Simulation summary

Calculations on ZnMgO2 [Pmm2] (P-4m2 order) with SevenNet-l3i5 (machine-learned potential) yield a configurational energy (Pm ordering taken as zero) of -1.011 meV/atom.